| compound | system | method | remark | result |
|---|---|---|---|---|
| amorphous Si52N56H16 (a model of Si-rich SiN:H at 13 at.% H concentration) | reaction Si-N + NH3 → Si-NH2 + H-N of one molecule with one Si-N bond, one bond chosen as representative, 1.75 Å long, coordination 4 N at the attacked Si and 3 Si at the leaving N, angles to the bond at that N 118° and 127° | transition-state theory on r2SCAN+rVV10 | not checked against measurements; the glass is a bond-switching model; the attacked bond doesn't fully break; a higher saddle may lie on the way; no tunnelling or back reaction | log10 of the frequency factor in s⁻¹ at 900 °C, zero-point term included 11.6 |
| a-SiO2 | reaction Si-O + H2S → Si-SH + H-O of one molecule with one Si-O bond, a single typical 1.62 Å bond between the attacked Si (bound to 4 O) and the leaving O (bound to 2 Si, bond angle 142°) | transition-state theory on r2SCAN+rVV10 | not checked against measurements; a learned potential made the glass; no tunnelling or back reaction | log10 of the frequency factor in s⁻¹ at 900 °C, zero-point term included 11.9 |
| amorphous SiO2 network averaging 1/6 OH group per Si atom (model stoichiometry Si36O75H6) | reaction Si-O + H2O → Si-OH + H-O of one molecule with one Si-O bond, one bond selected for low E_product, r = 1.62 Å, θ(Si–O–Si) = 152°, nearest neighbors of attacked Si: 4 O, of leaving O: 2 Si | transition-state theory on r2SCAN+rVV10 | not checked against measurements; the glass is a bond-switching model; no tunnelling or back reaction | log10 of the frequency factor in s⁻¹ at 25 °C, zero-point term included 13.4; log10 of the reaction rate constant k in s⁻¹ at 400 °C, starting from the molecular precursor state beside the bond -0.2; base-10 logarithm of the per-bond reaction rate in s⁻¹ under equilibrium with the gas phase (p = 1 bar, T = 400 °C) -2.0; log10 of the frequency factor in s⁻¹ at 400 °C, zero-point term included 12.2; log10 of the reaction rate constant k in s⁻¹ at 900 °C, starting from the molecular precursor state beside the bond 4.7; base-10 logarithm of the per-bond reaction rate in s⁻¹ under equilibrium with the gas phase (p = 1 bar, T = 900 °C) 0.8 |
| amorphous organosilicate dielectric (SiCOH) averaging 0.33 methyl groups per silicon atom (simulated as Si30C10O55H30) | reaction Si-O + HF → Si-F + H-O of one molecule with one Si-O bond, one bond selected for low ETS, r = 1.64 Å, θ(Si–O–Si) = 124°, nearest neighbors of attacked Si: 3 O and 1 C, of leaving O: 2 Si | transition-state theory on r2SCAN+rVV10 | not checked against measurements; the glass is a bond-switching model; no tunnelling or back reaction | log10 of the frequency factor in s⁻¹ at 25 °C, zero-point term included 13.1; log10 of the reaction rate constant k in s⁻¹ at 400 °C, starting from the molecular precursor state beside the bond 5.4; base-10 logarithm of the per-bond reaction rate in s⁻¹ under equilibrium with the gas phase (p = 1 bar, T = 400 °C) 1.6; log10 of the frequency factor in s⁻¹ at 400 °C, zero-point term included 12.4; log10 of the reaction rate constant k in s⁻¹ at 900 °C, starting from the molecular precursor state beside the bond 8.1; base-10 logarithm of the per-bond reaction rate in s⁻¹ under equilibrium with the gas phase (p = 1 bar, T = 900 °C) 3.3 |
| a-Ta2O5 | reaction Ta-O + NH3 → Ta-NH2 + H-O of one molecule with one Ta-O bond, one scissile bond of 2.04 Å selected for a low-lying transition state, with 6 O around the target Ta and 2 Ta around the leaving O, whose other bond is at 159° to it | transition-state theory on r2SCAN+rVV10 | not checked against measurements; a learned potential made the glass; other bonds change too; rough, as the saddle's unstable mode wasn't resolved; the attacked bond doesn't fully break; a higher saddle may lie on the way; no tunnelling or back reaction | log10 of the frequency factor in s⁻¹ at 25 °C, zero-point term included 14.9; log10 of the frequency factor in s⁻¹ at 400 °C, zero-point term included 13.8; log10 of the frequency factor in s⁻¹ at 900 °C, zero-point term included 13.5 |
| SiOCN glass (H atomic fraction 11%, model stoichiometry Si40O40N18C10H14) | reaction Si-N + HCl → Si-Cl + H-N of one molecule with one Si-N bond, one 1.72 Å bond picked for low TS energy, with 1 O and 3 N on the attacked Si and 1 H and 2 Si on the leaving N, whose other bonds make 116° and 116° with the reacting bond | transition-state theory on r2SCAN+rVV10 | not checked against measurements; the glass is a bond-switching model; the highest of 2 saddles; the attacked bond doesn't fully break; no tunnelling or back reaction | log10 of the frequency factor in s⁻¹ at 900 °C, zero-point term included 13.0 |
| PSG with a 1:8 P:Si atomic ratio (modeled as Si32P4O74) | reaction P=O + H2O → P(OH)-OH of one molecule with one P=O bond, at one 1.45 Å bond picked for a low transition state and for a low product, with the attacked P bonded to 4 O, and the double bond's O to 1 P | transition-state theory on r2SCAN+rVV10 | not checked against measurements; the glass is a bond-switching model; no tunnelling or back reaction | log10 of the frequency factor in s⁻¹ at 25 °C, zero-point term included 14.4; log10 of the reaction rate constant k in s⁻¹ at 400 °C, starting from the molecular precursor state beside the bond 4.6; base-10 logarithm of the per-bond reaction rate in s⁻¹ under equilibrium with the gas phase (p = 1 bar, T = 400 °C) -1.1; log10 of the frequency factor in s⁻¹ at 400 °C, zero-point term included 13.4; log10 of the reaction rate constant k in s⁻¹ at 900 °C, starting from the molecular precursor state beside the bond 8.0; base-10 logarithm of the per-bond reaction rate in s⁻¹ under equilibrium with the gas phase (p = 1 bar, T = 900 °C) 1.5 |
| Si44N62H26 supercell representing amorphous SiN:H with 20 at% H | reaction Si-H + HBr → Si-Br + H2 of one molecule with one Si-H bond, attack at Si with bonds of 1.48 Å to H and 1.74, 1.75 and 1.78 Å to N, leaving H attached to 1 Si, at one 1.48 Å bond selected for a low-energy TS | transition-state theory on r2SCAN+rVV10 | not checked against measurements; the glass is a bond-switching model; no tunnelling or back reaction | log10 of the frequency factor in s⁻¹ at 25 °C, zero-point term included 12.6; log10 of the reaction rate constant k in s⁻¹ at 400 °C, starting from the molecular precursor state beside the bond 1.4; base-10 logarithm of the per-bond reaction rate in s⁻¹ under equilibrium with the gas phase (p = 1 bar, T = 400 °C) -0.6; log10 of the frequency factor in s⁻¹ at 400 °C, zero-point term included 12.5; log10 of the reaction rate constant k in s⁻¹ at 900 °C, starting from the molecular precursor state beside the bond 6.2; base-10 logarithm of the per-bond reaction rate in s⁻¹ under equilibrium with the gas phase (p = 1 bar, T = 900 °C) 2.2 |
| a-Si3N4 | reaction Si-N + H2 → Si-H + H-N of one molecule with one Si-N bond, for cleavage of one 1.79 Å bond selected for a low transition-state energy, where the attacked Si has 4 N neighbors and the departing N has 3 Si neighbors, with angles of 108° and 123° to the bond at that N | transition-state theory on r2SCAN+rVV10 | not checked against measurements; a learned potential made the glass; other bonds change too; no tunnelling or back reaction | log10 of the frequency factor in s⁻¹ at 25 °C, zero-point term included 13.2; log10 of the reaction rate constant k in s⁻¹ at 400 °C, starting from the molecular precursor state beside the bond 8.0; base-10 logarithm of the per-bond reaction rate in s⁻¹ under equilibrium with the gas phase (p = 1 bar, T = 400 °C) -5.6; log10 of the frequency factor in s⁻¹ at 400 °C, zero-point term included 12.8; log10 of the reaction rate constant k in s⁻¹ at 900 °C, starting from the molecular precursor state beside the bond 9.9; base-10 logarithm of the per-bond reaction rate in s⁻¹ under equilibrium with the gas phase (p = 1 bar, T = 900 °C) -0.5 |
| amorphous organosilica (SiCOH) with a quarter of its siloxane linkages replaced by Si-CH2-Si (represented by Si32C16O48H32) | reaction Si-O + H2 → Si-H + H-O of one molecule with one Si-O bond, a single typical 1.63 Å bond between the attacked Si (bound to 4 O) and the leaving O (bound to 2 Si, bond angle 128°) | transition-state theory on r2SCAN+rVV10 | not checked against measurements; the glass is a bond-switching model; no tunnelling or back reaction | log10 of the frequency factor in s⁻¹ at 25 °C, zero-point term included 8.9; log10 of the reaction rate constant k in s⁻¹ at 400 °C, starting from the molecular precursor state beside the bond -11.8; base-10 logarithm of the per-bond reaction rate in s⁻¹ under equilibrium with the gas phase (p = 1 bar, T = 400 °C) -13.7; log10 of the frequency factor in s⁻¹ at 400 °C, zero-point term included 8.9; log10 of the reaction rate constant k in s⁻¹ at 900 °C, starting from the molecular precursor state beside the bond -3.1; base-10 logarithm of the per-bond reaction rate in s⁻¹ under equilibrium with the gas phase (p = 1 bar, T = 900 °C) -5.0 |
| a-SiC:H with 42 at.% H (modeled as Si40C44H60) | reaction Si-H + H2O → Si-OH + H2 of one molecule with one Si-H bond, attack at Si with bonds of 1.49 Å to H and 1.86, 1.90 and 1.92 Å to C, leaving H attached to 1 Si, at one 1.49 Å bond selected for a low-energy TS | transition-state theory on r2SCAN+rVV10 | not checked against measurements; the glass is a bond-switching model; no tunnelling or back reaction | log10 of the frequency factor in s⁻¹ at 25 °C, zero-point term included 13.1; log10 of the reaction rate constant k in s⁻¹ at 400 °C, starting from the molecular precursor state beside the bond -0.1; base-10 logarithm of the per-bond reaction rate in s⁻¹ under equilibrium with the gas phase (p = 1 bar, T = 400 °C) -3.2; log10 of the frequency factor in s⁻¹ at 400 °C, zero-point term included 12.0; log10 of the reaction rate constant k in s⁻¹ at 900 °C, starting from the molecular precursor state beside the bond 4.7; base-10 logarithm of the per-bond reaction rate in s⁻¹ under equilibrium with the gas phase (p = 1 bar, T = 900 °C) 0.7 |
| carbon-doped oxide (SiCOH) with one CH3 per Si (amorphous Si22C22O33H66 model) | reaction Si-O + H2 → Si-H + H-O of one molecule with one Si-O bond, a single typical 1.63 Å bond between the attacked Si (bound to 3 O, 1 C) and the leaving O (bound to 2 Si, bond angle 133°) | transition-state theory on r2SCAN+rVV10 | not checked against measurements; the glass is a bond-switching model; no tunnelling or back reaction | log10 of the frequency factor in s⁻¹ at 900 °C, zero-point term included 10.6 |
| porous organosilicate glass (SiCOH) with two methyl groups to three Si (modelled as Si27C18O45H54) | reaction Si-CH3 + H2O → Si-OH + CH4 of one molecule with one Si-CH3 bond, at one 1.84 Å bond picked as typical, with the attacked Si bonded to 3 O and 1 C, and the leaving C to 3 H and 1 Si at angles of 111°, 111° and 112° to the bond | transition-state theory on r2SCAN+rVV10 | not checked against measurements; the glass is a bond-switching model; no tunnelling or back reaction | log10 of the frequency factor in s⁻¹ at 25 °C, zero-point term included 14.0; log10 of the reaction rate constant k in s⁻¹ at 400 °C, starting from the molecular precursor state beside the bond -2.8; base-10 logarithm of the per-bond reaction rate in s⁻¹ under equilibrium with the gas phase (p = 1 bar, T = 400 °C) -8.7; log10 of the frequency factor in s⁻¹ at 400 °C, zero-point term included 12.8; log10 of the reaction rate constant k in s⁻¹ at 900 °C, starting from the molecular precursor state beside the bond 3.5; base-10 logarithm of the per-bond reaction rate in s⁻¹ under equilibrium with the gas phase (p = 1 bar, T = 900 °C) -2.8 |
| borophosphosilicate glass with three B and two P to 14 Si (modelled as Si28B6P4O75) | reaction B-O + NH3 → B-NH2 + H-O of one molecule with one B-O bond, at one 1.35 Å bond picked as typical, with the attacked B bonded to 3 O, and the leaving O to 1 B and 1 Si at an angle of 149° to the bond | transition-state theory on r2SCAN+rVV10 | not checked against measurements; the glass is a bond-switching model; other bonds change too; includes the molecule's move from another atom, where it may react more easily; no tunnelling or back reaction | log10 of the frequency factor in s⁻¹ at 25 °C, zero-point term included 15.7; log10 of the reaction rate constant k in s⁻¹ at 400 °C, starting from the molecular precursor state beside the bond 1.1; log10 of the frequency factor in s⁻¹ at 400 °C, zero-point term included 14.3; log10 of the reaction rate constant k in s⁻¹ at 900 °C, starting from the molecular precursor state beside the bond 6.3; log10 of the frequency factor in s⁻¹ at 900 °C, zero-point term included 13.9 |
| amorphous GeO2 | reaction Ge-O + H2 → Ge-H + H-O of one molecule with one Ge-O bond, at one 1.75 Å bond picked as typical, with the attacked Ge bonded to 4 O, and the leaving O to 2 Ge at an angle of 132° to the bond | transition-state theory on r2SCAN+rVV10 | not checked against measurements; a learned potential made the glass; reducing the cations instead may be far more favourable; no tunnelling or back reaction | log10 of the frequency factor in s⁻¹ at 900 °C, zero-point term included 9.7 |
| SiBCN glass (H atomic fraction 8%, model stoichiometry Si28B24N54C8H10) | reaction B-C + NH3 → B-NH2 + H-C of one molecule with one B-C bond, one typical scissile bond (1.55 Å), attack at B bearing 2 N and 1 C, leaving-group C attached to 2 B and 2 Si at 99°, 111° and 118° to the scissile bond | transition-state theory on r2SCAN+rVV10 | not checked against measurements; the glass is a bond-switching model; other bonds change too; includes the molecule's move from another atom, where it may react more easily; no tunnelling or back reaction | log10 of the frequency factor in s⁻¹ at 25 °C, zero-point term included 15.6; log10 of the frequency factor in s⁻¹ at 400 °C, zero-point term included 14.2; log10 of the frequency factor in s⁻¹ at 900 °C, zero-point term included 13.9 |